{"compound": "cobalt silicide Co2Si", "space_group": "Pnma, no. 62", "system": "randomly located silicon vacancy defects (V_Si), 6.2 per 100 lattice sites, or 19% of the Si sites, begun with parallel moments", "method": "PBEsol", "remark": "not fully relaxed", "typical nearest-neighbour Si–Si separation [Å]": 3.01, "typical nearest-neighbor distance from Si to Co [Å]": 2.25, "typical nearest-neighbour Co–Co separation [Å]": 2.41}